Simulation summary

Q: What does r2SCAN+rVV10 shifted to the HSE06 gap give for orthorhombic AlH₂Cl₃ (space group Cmcm, orthorhombic)?
A: The direct optical absorption onset E_onset at 1 μm⁻¹ is 6.28 eV, the calculated absorption onset relative to the band gap is 0.55 eV, the direct optical absorption onset E_onset at 10 μm⁻¹ is 7.86 eV, the 589 nm absorption coefficient due to k-conserving transitions is 0.00 per μm and the maximum theoretical PV efficiency for a 0.5-micrometer-thick absorber (direct absorption only) is 0.0 %.